{"formula": "rhombohedral Gd2Mg8Bi7", "sg": "R-3m", "xc": "PBE", "total magnetic moment per atom [μB/atom]": 0.00}
{"formula": "trigonal Li2SnSe2", "sg": "P-3m1", "xc": "HSEsol", "total magnetic moment per atom [μB/atom]": 0.00}